PBEsol predicts that Ga2SiSe (I-42d) has a harmonic mean of the directional hole effective masses of 0.167 m₀, a VRH shear modulus G of 33.28 GPa, an E_Hill of 84.94 GPa, a C11 of 92.36 GPa and a C12 of 50.42 GPa.
HSE06 predicts that monoclinic La2CoRh2Ni (No. 12) (+1.6% axial strain in the [010] direction) has a lowest Γ-point phonon frequency excluding acoustic modes (imaginary reported as negative) of 84.45 cm-1.
AM05 predicts that ReO3-type CaZrF6 ((001) in-plane biaxial strain of +0.8%) has a mean atomic volume of 19.4 Å³ per atom.
r2SCAN gives cubic ordered Sc0.25In0.75N (No. 215) a unit-cell parameter a of 4.965 Å, a D_calc of 6.044 g/cc and a mean nearest-neighbour distance of 2.125 Å.
r2SCAN predicts that monoclinic Mg2PbSnSe4 (No. 10) (remark: without LO-TO splitting) has a highest-frequency Γ mode without LO–TO splitting of 226 cm-1.
PBEsol predicts that orthorhombic B3As2Sb (No. 44) ((010) in-plane biaxial strain of +1.2%) (remark: without LO-TO splitting) has a highest-frequency Γ mode without LO–TO splitting of 671 cm-1.
r2SCAN gives rhombohedral CaLu2SnO6 (No. 146) a ΔEf of -3.13 eV/atom.
r2SCAN gives trigonal BaCaCu2Zn2 (No. 164) a ΔEf of -0.14 eV/atom.